First-principles data

Calculations on MgTlO6I [P312, no. 149] with optPBE-vdW (remark: doubtful: it includes the strain energy of another functional's geometry) yield a heat of formation of -1.14 eV/atom.